DFT results

[ωB97X-D3(BJ)] gaseous Re(OH)2⁻, quintet, anion of: dihydroxorhenium: zero-point vibrational energy (ZPVE) = 0.656 eV, smallest harmonic wavenumber = 131 cm-1, highest vibrational frequency in the harmonic approximation = 3854 cm-1
[ωB97X-D3(BJ)] gaseous TaCl5(NHMe2), name: pentachloro(dimethylamine)tantalum: zero-point vibrational energy (ZPVE) = 2.836 eV
[ωB97X-D3(BJ)] gaseous HfMe4, name: tetramethylhafnium: zero-point vibrational energy (ZPVE) = 3.692 eV
[ωB97X-D3(BJ)] gaseous CoI2⁺, quintet, cation of: cobalt diiodide (remark: a ground state's spin is unsure): zero-point vibrational energy (ZPVE) = 0.031 eV
[ωB97X-D3(BJ)] gaseous CF3CH2CHF2⁻, doublet, rearranged, anion of: 1,1,1,3,3-pentafluoropropane (remark: the ion is at best metastable): zero-point vibrational energy (ZPVE) = 1.563 eV
[ωB97X-D3(BJ)] gaseous Rh(O2CH), name: (formato)rhodium: zero-point vibrational energy (ZPVE) = 0.630 eV, smallest harmonic wavenumber = 212 cm-1, highest vibrational frequency in the harmonic approximation = 3055 cm-1
[ωB97X-D3(BJ)] gaseous GeMe(OH)2, name: dihydroxo(methyl)germanium: zero-point vibrational energy (ZPVE) = 1.727 eV
[ωB97X-D3(BJ)] gaseous ZrCl(OH)3⁻, doublet, anion of: chlorotrihydroxozirconium (remark: the ion is at best metastable): zero-point vibrational energy (ZPVE) = 1.038 eV, smallest harmonic wavenumber = 59 cm-1, highest vibrational frequency in the harmonic approximation = 3989 cm-1
[ωB97X-D3(BJ)] gaseous Al(SH)3⁻, doublet, anion of: tris(sulfanyl)aluminium: zero-point vibrational energy (ZPVE) = 0.754 eV, smallest harmonic wavenumber = 60 cm-1, highest vibrational frequency in the harmonic approximation = 2749 cm-1
[ωB97X-D3(BJ)] gaseous W(vinyl)F5⁺, doublet, rearranged, cation of: pentafluoro(vinyl)tungsten: zero-point vibrational energy (ZPVE) = 1.526 eV
[ωB97X-D3(BJ)] gaseous TaCl5(CO), name: carbonylpentachlorotantalum: zero-point vibrational energy (ZPVE) = 0.392 eV, smallest harmonic wavenumber = 65 cm-1, highest vibrational frequency in the harmonic approximation = 2311 cm-1
[ωB97X-D3(BJ)] gaseous ScMe⁺, doublet, cation of: methylscandium: zero-point vibrational energy (ZPVE) = 0.897 eV, smallest harmonic wavenumber = 245 cm-1, highest vibrational frequency in the harmonic approximation = 3107 cm-1
[ωB97X-D3(BJ)] gaseous Sb(SiMe3)3, name: tris(trimethylsilyl)antimony: zero-point vibrational energy (ZPVE) = 9.213 eV
[ωB97X-D3(BJ)] gaseous Ti(MeCp)Br3, name: tribromo(methylcyclopentadienyl)titanium: zero-point vibrational energy (ZPVE) = 3.193 eV
[ωB97X-D3(BJ)] gaseous Zn(OtBu)2, name: bis(tert-butoxo)zinc: zero-point vibrational energy (ZPVE) = 6.859 eV
[ωB97X-D3(BJ)] gaseous Me2NNH2⁺, doublet, cation of: 1,1-dimethylhydrazine: zero-point vibrational energy (ZPVE) = 2.994 eV
[ωB97X-D3(BJ)] gaseous SiH2(OMe)2⁺, doublet, cation of: dimethoxysilane: zero-point vibrational energy (ZPVE) = 2.709 eV
[ωB97X-D3(BJ)] gaseous CoF2⁺, quintet, cation of: cobalt difluoride: zero-point vibrational energy (ZPVE) = 0.110 eV
[ωB97X-D3(BJ)] gaseous AlMe2(iBu)⁺, doublet, cation of: isobutyldimethylaluminium: zero-point vibrational energy (ZPVE) = 5.232 eV
[ωB97X-D3(BJ)] gaseous YCl⁻, doublet, anion of: yttrium monochloride: zero-point vibrational energy (ZPVE) = 0.017 eV, vibrational frequency (harmonic) = 268 cm-1
[ωB97X-D3(BJ)] gaseous GeHI3, name: triiodogermane: zero-point vibrational energy (ZPVE) = 0.287 eV, smallest harmonic wavenumber = 66 cm-1, highest vibrational frequency in the harmonic approximation = 2215 cm-1
[ωB97X-D3(BJ)] gaseous TaCl5(AsH3), name: (arsine)pentachlorotantalum: zero-point vibrational energy (ZPVE) = 0.875 eV
[ωB97X-D3(BJ)] gaseous IrHCl2, name: dichlorohydridoiridium: zero-point vibrational energy (ZPVE) = 0.252 eV
[ωB97X-D3(BJ)] gaseous FeOCl2, name: dichlorooxoiron: zero-point vibrational energy (ZPVE) = 0.141 eV
[ωB97X-D3(BJ)] gaseous Al(OEt)2⁻, singlet, anion of: diethoxoaluminium: zero-point vibrational energy (ZPVE) = 3.806 eV
[ωB97X-D3(BJ)] gaseous Ir(OH), name: hydroxoiridium: zero-point vibrational energy (ZPVE) = 0.337 eV
[ωB97X-D3(BJ)] gaseous GaCl⁻, doublet, anion of: gallium monochloride: zero-point vibrational energy (ZPVE) = 0.016 eV, vibrational frequency (harmonic) = 256 cm-1
[ωB97X-D3(BJ)] gaseous TeBr4⁻, doublet, anion of: tellurium tetrabromide: zero-point vibrational energy (ZPVE) = 0.071 eV, smallest harmonic wavenumber = 24 cm-1, highest vibrational frequency in the harmonic approximation = 209 cm-1
[ωB97X-D3(BJ)] gaseous BBr2I⁺, doublet, cation of: dibromoiodoborane: zero-point vibrational energy (ZPVE) = 0.151 eV
[ωB97X-D3(BJ)] gaseous SiEt⁺, singlet, cation of: ethylsilicon: zero-point vibrational energy (ZPVE) = 1.724 eV, smallest harmonic wavenumber = 193 cm-1, highest vibrational frequency in the harmonic approximation = 3215 cm-1
[ωB97X-D3(BJ)] gaseous SeO2Cl, name: chlorodioxoselenium: zero-point vibrational energy (ZPVE) = 0.191 eV
[ωB97X-D3(BJ)] gaseous SiH3Cl, name: chlorosilane: zero-point vibrational energy (ZPVE) = 0.722 eV, smallest harmonic wavenumber = 560 cm-1, highest vibrational frequency in the harmonic approximation = 2286 cm-1